DFT results

crystal & symmetry & system & functional & remark & result \\
\hline
KGaH & R-3m & - & PBEsol & - & enthalpy of formation -0.20 eV per atom \\
Sr$_{2}$AuSb & Fm-3m, cubic & - & PBEsol & - & volume per atom 29.3 Å^3/atom \\
AuCuNNi$_2$ & P4/mmm & - & PET-OMat-S (machine-learned potential) & - & elastic stiffness constant C$_{44}$ 52.24 GPa; VRH Poisson's ratio 0.347; polycrystalline longitudinal sound velocity 4.870 km s⁻¹; transverse wave speed c$_{T}$ in a polycrystalline solid 2.357 km s⁻¹; Debye temperature from elastic constants 349.5 K \\
MoSi2-type Au$_{2}$Al & I4/mmm, tetragonal & biaxially strained by +3% in the (110) plane, cell otherwise fixed & PET-OMAD-S (machine-learned potential) & without LO-TO splitting & maximum zone-center phonon frequency (no LO-TO splitting) 189 1/cm \\
Al2Se5 & C2/m & - & SevenNet-0+D3(BJ) (machine-learned potential) & - & volume per atom 24.8 Å^3/atom \\
YZrSnC & P-3m1, trigonal & - & HSEsol & - & volume per atom 19.5 Å^3/atom \\
Ta2MoSi6 & C222 & - & mBEEF & - & electronic density of states near the Fermi level (within about 0.2 eV) 0.288 states/eV per atom \\
CsPbIrH$_{6}$ & P3m1, trigonal & - & r2SCAN & without LO-TO splitting & maximum zone-center phonon frequency (no LO-TO splitting) 2068 1/cm \\
YScNb$_{2}$O$_{8}$ & P2, monoclinic & - & SevenNet-l3i5+D3(BJ) (machine-learned potential) & - & volume per atom 12.3 Å^3/atom \\
W$_{3}$S$_{5}$Te & Cm, monoclinic & - & DD-PBE0 & - & calculated bandgap 1.25 eV \\
Ta4ZrNbW2Co4 & Amm2 & +0.75% biaxial strain in the (001) plane & r2SCAN & without LO-TO splitting & maximum zone-center phonon frequency (no LO-TO splitting) 323 1/cm \\
Ag$_{9}$Cu & P4/mmm, tetragonal & - & PET-OMat-S (machine-learned potential) & - & enthalpy of formation 0.02 eV per atom \\